Computed values

Task: estimate the optB88-vdW result for monoclinic WSnSe₄ in P2/m.
Answer: electronic DOS in a window of about ±0.4 eV centered on the Fermi energy 0.456 states/eV per atom

Q: What does r2SCAN+D3(BJ) give for the (100) surface plane of tetragonal In₄SbSe₃ in I4/mmm (5.9-Å-thick slab)?
A: The surface energy γ is 0.35 J m⁻².

Task: estimate the MS1 result for Si5Ge3N16 in P-1 (remark: doubtful: it includes the strain energy of another functional's geometry).
Answer: energy relative to the composition-weighted average of SiN₂ and GeN₂ in their Pa3̄ forms 14.69 meV atom⁻¹

Task: estimate the DFT-PBEsol result for monoclinic Sn₆Y₁₈PTe₁₁ in C2.
Answer: electronic DOS in a window of about ±0.4 eV centered on the Fermi energy 0.306 states/eV per atom

Task: estimate the DFT-PBEsol result for a (110) film of Ni2AgSi (about 8 Å thick (on the ordered crystal's own axes), with Zn for the outermost Ag).
Answer: mean nearest-neighbor separation 2.362 Å, vertical distance between the top and bottom atoms 5.947 Å and distance from a substituted site to the nearest host atom in the film 2.597 Å

Q: What does DFT-PBEsol give for the (001) surface of ScAg2Zn in Cmcm (6.9 Å film)?
A: The surface energy γ is 1.31 J m⁻².

Q: What does MS0 give for monoclinic Mn₂PbI₆ in C2/m?
A: The magnetic moment is 1.11 μB/atom.

Q: What does DFT-r2SCAN give for the (001) surface of Ti2As in I4/mmm (21.1 Å film)?
A: The electronic DOS in a window of about ±0.2 eV centered on the Fermi energy is 0.828 states/eV per atom.

Q: What does MEAM (force field) give for CoNi4 in I4/m (remark: without LO-TO splitting)?
A: The ω_max(Γ) is 307 1/cm.

Q: What does DFT-r2SCAN give for a Se atom occupying a P lattice site (Se_{P}) (site 4 of 6) in trigonal AlB₂P₃ in P3m1 (1 out of 18)?
A: The ΔE_sub is 0.92 eV.

Task: estimate the DFT-HSE06 result for the (112̄0) surface plane of rhombohedral InZnAsSe in R3m (16.7-Å-thick slab).
Answer: surface energy γ 0.41 J m⁻²

Task: estimate the DFT-HSE06 result for Rb2TeO2F4 in I4/m.
Answer: calculated maximum bandgap in the neighbourhood of the Fermi energy 5.415 eV and calculated ε(lowest unoccupied) − ε(highest occupied) 5.415 eV